Calculated properties

[ωB97M-V//r2SCAN+rVV10] O3 on unterminated Ge(111)-(2×2) adatom/rest-atom surface, coverage 0.60 per nm², reacted: split into O2 (on Ge) and O (on Ge), 1 O-O bond opened (remark: the same calculation in r2SCAN+rVV10 missed its lab check; other products may be lower): adsorption energy with surface reaction, referenced to the gas-phase molecule (exothermic negative) = -7.34 eV
[HSE06] wurtzite AlN (P63mc), C on N's site next to Zn on Al's site, charge -1, spin 1/2, about C3v symmetry, nucleus: Al with 3 N at 1.89 to 1.92 Å and 1 C at 1.91 Å, 1.91 Å from the atom with the most spin, mean of 3 alike (remark: the isotropic part lacks core polarization): ²⁷Al isotropic hyperfine coupling constant = -25.8 MHz, b(²⁷Al) = (A∥ − A_iso)/2 = 1.87 MHz
[r2SCAN+rVV10] InP (110) surface, bare before adsorption, with 5.4 × 10¹⁴ Br atoms/cm² adsorbed, 1.47 nm² supercell (remark: a rebuilt layer, which a real surface needn't reach): back bonds broken per computational cell = 6
[LAK on r2SCAN geometries] amorphous ternary oxide containing gallium and zinc in a mole ratio of 1 to 1, O atom (bonded to 2 Ga and 1 Zn; 2.83 Å from the defect) at an O vacancy holding one H (charge -1; as H on metal; the missing O was bonded to 1 Ga and 2 Zn; nearest metals Zn at 1.5 Å, Zn at 2.1 Å, Ga at 2.7 Å, Ga at 2.9 Å and Ga at 3.4 Å) (remark: such values missed their lab check; a learned potential made the glass; metals trap two of the electrons): ¹⁷O QCC (C_Q) = 4.05 MHz
[r2SCAN+rVV10] Mn5 cluster on Pt(111), most stable structure that is 3D or stands on the surface: d_min(Mn-Mn) in the cluster = 2.56 Å, min. distance to a surface platinum atom = 2.48 Å, overall charge state of the cluster from Bader charge analysis = 2.69 e, total Hirshfeld spin moment of the cluster = 5.1 μB, adhesion energy relative to the free cluster frozen in its supported geometry (positive = bound) = 13.79 eV
[RPBE//rev-vdW-DF2] the reaction SiHCl3* → SiCl3* + H* on Si-terminated TaSi2(10-12) precovered with 15.7 F per nm², 1.53 nm² cell (remark: the surface itself rearranges; the layer rearranges into a lower form than its reference; the layer has a lower arrangement that the search missed; counts from the reactant's rearranged layer; the top may be too high, as its layer is in a higher form than the reactant's; the search may have missed a lower arrangement of the layer; may include a further rebuilding of the surface; the reactant is unbound in this method, so this means little): activation barrier relative to the adsorbed reactant = 2.47 eV
[ωB97X-D3(BJ)] transition structure for formation of SiH(CH3)3 and Al(CH3)2Cl via gas-phase ligand exchange of SiHCl(CH3)2 with Al(CH3)3, on the singlet potential energy surface: absolute value of the imaginary frequency = 285 cm^-1, r(Si–Al) for the extra bond linking the two reactants = 2.86 Å, MBO of the extra Si–Al bond between the two reactants = 0.13, sum of Hirshfeld atomic charges Σq over the fragment from reactant 1 = 0.07 e
[RPBE ΔSCF on r2SCAN+rVV10 geometries] Mo(110), with half a layer of O in threefold hollows (2×1), C atom (in C11H19O2; bonded to O and 2 C; one of 2 alike) of reacted 2,2,6,6-tetramethyl-3,5-heptanedione (enol) (split into C11H19O2 (on Mo) and H (on O)), coverage 0.55 per nm² (remark: its lab check passed, but had no case like this; other products may be lower): C 1s BE (vs. EF, one-point calibration to experiment) = 285.40 eV